Task: estimate the MACE-MPA-0 (machine-learned potential) result for a Ga-on-Ti substitution in Sc₃TiN₄ (Pm3̄m) (1 of 4 replaced).
Answer: substitution energy 3.67 eV

Q: What does PET-OMat-S (machine-learned potential) give for Rh substituting for Co in CoNi3Al4 (P4/mmm) (1 in 4)?
A: The substitution energy is -0.80 eV.

Q: What does AM05 give for Te substituting for Se (next to 4 Hg) in HgZn2S2Se (P3m1) (1 in 6) (remark: doubtful: it includes the strain energy of another functional's geometry)?
A: The substitution energy is 0.47 eV.

Task: estimate the PET-OMat-S (machine-learned potential) result for a Cu-on-Zn substitution in ScZnAlO₄ (R3m) (ε_biaxial = -3%, strain plane (0001) in the ordered-cell basis, doping level 1/4).
Answer: substitution energy 2.42 eV